{"compound": "Hf2CrPt", "space_group": "No. 123", "method": "r2SCAN", "remark": "metallic, and in good metals electrons carry most of the heat", "Pugh's ductility index (B/G)": 2.45, "longitudinal wave velocity [km/s]": 4.16, "transverse speed of sound [km/s]": 2.14, "average elastic wave velocity v_m [km/s]": 2.40, "characteristic Debye temperature Θ [K]": 276, "minimum lattice thermal conductivity κ_min [W/m-K]": 0.70}
{"compound": "Mn2Pd9Sn", "space_group": "No. 123", "method": "r2SCAN", "remark": "metallic, and in good metals electrons carry most of the heat", "Pugh's ductility index (B/G)": 3.05, "longitudinal wave velocity [km/s]": 4.67, "transverse speed of sound [km/s]": 2.23, "average elastic wave velocity v_m [km/s]": 2.51, "characteristic Debye temperature Θ [K]": 301, "minimum lattice thermal conductivity κ_min [W/m-K]": 0.83}
{"compound": "Pd6In2As", "space_group": "P-62m", "method": "r2SCAN", "remark": "metallic, and in good metals electrons carry most of the heat", "Pugh's ductility index (B/G)": 4.28, "longitudinal wave velocity [km/s]": 4.20, "transverse speed of sound [km/s]": 1.77, "average elastic wave velocity v_m [km/s]": 2.00, "characteristic Debye temperature Θ [K]": 235, "minimum lattice thermal conductivity κ_min [W/m-K]": 0.67}
{"compound": "ZrPd5", "space_group": "Cmmm", "method": "r2SCAN", "remark": "metallic, and in good metals electrons carry most of the heat", "Pugh's ductility index (B/G)": 2.53, "longitudinal wave velocity [km/s]": 5.00, "transverse speed of sound [km/s]": 2.54, "average elastic wave velocity v_m [km/s]": 2.85, "characteristic Debye temperature Θ [K]": 339, "minimum lattice thermal conductivity κ_min [W/m-K]": 0.89}